Simulation summary

crystal; space group; system; functional; remark; result
amorphous Ga-Zn-O with Ga:Zn = 5:1; -; "O atom (bonded to 3 Ga; 3.20 Å from the defect) at an O vacancy holding one H (charge -1; as H on metal; the missing O was bonded to 2 Ga and 2 Zn; nearest metals Zn at 1.6 Å, Ga at 1.8 Å, Ga at 2.1 Å, Zn at 2.2 Å and Ga at 3.2 Å)"; HSE06 on r2SCAN geometries; "such values missed their lab check; a learned potential made the glass; metals trap two of the electrons"; electric quadrupole coupling constant C_Q of the O-17 nucleus 5.84 MHz
baddeleyite-type HfO₂; -; N_{O}–N_{O} pair, on O bonded to 3 Hf at 2.08 Å on average and O bonded to 3 Hf at 2.08 Å on average, magnetization 1 μB per cell at charge +1 and 0 μB per cell at charge 0; r²SCAN; "it has rearranged away from the named sites; one charge is never the lowest (negative U)"; "mass-weighted displacement ΔQ between charge states +1 and 0 4.68 amu^½ Å; maximum ionic displacement between the +1 and 0 charge states 0.43 Å"
α-cristobalite SiO₂(101) slab bearing 4.9 single silanols (≡Si-OH) per square nanometer of surface; -; band of the O-H stretch of weakly hydrogen-bonded OH bonded to Si (one mode per cell) at the reacting site after the step O-SiMe3* + AlMe2(OiPr) → O-AlMe(OiPr)* + SiMe4 (earlier: SiMe3(NMe2) binds at O-H and loses NMe2 as HNMe2), simulation cell of 1.6 nm²; GGA-PBEsol; "not checked against measurements; the product may have lower forms; rough, from few k-points"; in-plane infrared intensity Ix + Iy per cell 680 km/mol
the gas-phase protolysis Rh(EtCp)(CO)2 + CH3SH → Rh(CH3S)(CO)2 + EtCpH; -; EtCpH: 1-ethylcyclopentadiene; ωB97X-D3(BJ); -; "ΔS‡(298 K, 1 bar) relative to separated reactants on the singlet surface -177.1 J/(mol K); zero-point energy correction to the activation enthalpy from separated reactants (singlet pathway) -4.8 kJ mol⁻¹"
In-Ga-Zn oxide (amorphous, 2:1:3 metal atomic ratio); -; "Zn atom (bonded to 5 O; 3.73 Å from the defect) at an O vacancy with one H 3.6 Å away (charge -1; as H on metal; the missing O was bonded to 1 In, 2 Ga and 1 Zn; the metals nearest to the vacant site are Ga at 1.3 Å, In at 1.7 Å, Zn at 2.7 Å, Ga at 3.1 Å and Zn at 3.3 Å)"; r²SCAN; "not checked against measurements; a learned potential made the glass; metals trap two of the electrons, and in HSE06 such forms are almost never as stable as charge +1; without the cell's charged background, about 0.2 eV higher per unit of positive charge; with the core hole its sign may differ"; "Zn 1s XPS binding energy shift (initial-state approximation) referenced to the mean of all Zn sites in the defect-free film 0.05 eV; ΔEB(Zn 1s, initial state) with respect to the same site in the defect-free cell -0.01 eV"
reaction SiH3CH3* → SiH2CH3* + H* on Si-terminated IrSi(011) (axes b < a < c) precovered with 8.9 CH3 per nm²; -; A = 1.57 nm²; RPBE//rev-vdW-DF2; "not checked against measurements; the layer rearranges into a lower form than its reference; the layer has a lower arrangement that the search missed"; reaction energy relative to isolated adsorbed species, without coadsorbate interactions 0.18 eV
m-ZrO₂; -; Sc_{Zr}–Ta_{Zr} pair, q = +1, S = 1/2, approximately C1 symmetry; DD-PBE0 on HSE06 geometries; -; "summed spin population Σρ(O) 1.04 electrons; summed spin population Σρ(Sc) -0.01 electrons; summed spin population Σρ(Ta) 0.00 electrons; summed spin population Σρ(Zr) -0.03 electrons"
gas-phase formation of CrO₂(OOH)Cl and HCl from CrO₂Cl₂ and H₂O₂ by protonolysis; -; -; ωB97M-V//ωB97X-D3(BJ); this method missed its lab check on transition metals' reaction enthalpies; "enthalpy of reaction at 298 K 5.2 kJ mol⁻¹; reaction Gibbs free energy (T = 100 °C, p = 1 bar) 9.4 kJ mol⁻¹; reaction Gibbs free energy (T = 200 °C, p = 1 bar) 10.5 kJ mol⁻¹; reaction Gibbs free energy (T = 300 °C, p = 1 bar) 11.5 kJ mol⁻¹; reaction Gibbs free energy (T = 400 °C, p = 1 bar) 12.3 kJ mol⁻¹"
interstitially incorporated O close to where the SiO₂ film meets the 4H-SiC(1-100) substrate; -; 4H-SiC side of interface 2, 0.0 Å deep, C_1Si_1 in the +1 state, Si_2 in the -2 state; HSE06; "one site in one model; this method missed its lab check"; isotropic C-13 hyperfine coupling of the atom with the largest spin density, charge state +1 26.9 MHz
Si₃H₈* → SiH₃SiH₂SiH₂* + H* step on Ni-terminated δ-Ni₂Si(100), indexed with b < a < c, at an Cl precoverage of 5.7 nm⁻²; -; A = 1.05 nm²; harmonic transition-state theory on optB88-vdW//rev-vdW-DF2; the same calculation in rev-vdW-DF2 missed its lab check on clean surfaces' barriers; log10(reaction probability per collision from the gas) at 300 °C, site blocking by the layer ignored 0.0
(CH₃)₃CNH₂ adsorbed on the Pt(111) surface; -; -; detailed balance with unit sticking on rev-vdW-DF2; this method missed its lab check on binding energies; "log10 of the desorption rate constant in s⁻¹ at 200 °C 1.5; log10 of the desorption rate constant in s⁻¹ at 300 °C 4.2; log10 of the desorption rate constant in s⁻¹ at 400 °C 6.1"
wurtzite BeO; -; Asᵢ, charge state +3, free-carrier scattering neglected, defect concentration 1 × 10²⁰ cm⁻³, directionally averaged; r2SCAN + T-matrix and Boltzmann transport; "this method missed its lab check on dopants that give free carriers; the defect's scattering is probably a little low"; phonon thermal conductivity at room temperature including only the defect's force-constant perturbation and not its mass 117 W/mK
zinc blende AlAs; -; Si_{Al}–V_{Al} pair, most favourable atomic arrangement for each defect charge; DD-r2SCAN; not checked against measurements; "relaxation volume ΔV_rel of the -2 charge state, Fermi energy at the valence band edge -14.3 Å^3; relaxation volume (charge state -2, electron reservoir at the CBM) -8.5 Å^3; lowest (most negative or least positive) strain derivative of the formation energy among defect orientations, (001) biaxial tension, charge state -2, Fermi level at the valence band maximum 60 meV/%; (dE_f/dε_∥)_max over orientations, (001) biaxial strain, tension positive, q = -2, EF = E_VBM 79 meV/%; rate of change of the formation energy with uniaxial-stress tensile strain along [110], q = -2, Fermi energy at the valence band edge, lowest value over orientations 25 meV/%; maximum strain derivative of the defect formation energy over orientations, uniaxial tension along [110], charge state -2, Fermi level at the VBM 40 meV/%"
diamond cubic Si; Fd-3m; C on Si's site next to interstitial Cl, net spin 1 μB at charge 0 and 0 μB at charge -1, in a metastable form at charge 0; DD-r2SCAN + one-dimensional multiphonon theory with HSE06 coupling; "it has rearranged away from the named sites; such values missed their lab check badly, and real capture can be far faster"; electron-capture cross section of the 0 charge state at room temperature, direct multiphonon process 9.1e-16 cm²
amorphous In-Ga oxide (In:Ga = 3:1); -; O atom (bonded to 4 In at 2.11 to 2.31 Å), defect-free, quenched sample 5; r2SCAN with semicore states; "such values missed their lab check; a learned potential made the glass"; electric quadrupole coupling constant C_Q of the O-17 nucleus -2.24 MHz
gaseous Ni((CH3)3CNH)Cl; -; -; ωB97X-D3(BJ); -; dipole moment 5.24 D